First-principles data

Within r2SCAN meta-GGA, the hcp Ru (21-31) twin grain boundary with P solute atoms (interstitial solute, areal density 3.21 nm⁻²) is found to have a shortest P–Ru interatomic distance of 2.24 Å, a P solute Bader net charge of -0.18 e and a grain boundary expansion relative to the clean boundary, measured along the boundary normal of 0.27 Å. Within r2SCAN meta-GGA, P substituting for Al at the Σ3 (111)[1-10] symmetric tilt grain boundary in CsCl-type RuAl (3.24 solute atoms per nm²) is found to have a shortest P–Ru interatomic distance of 2.33 Å, a P solute Bader net charge of -0.28 e and a grain boundary expansion relative to the clean boundary, measured along the boundary normal of 0.02 Å.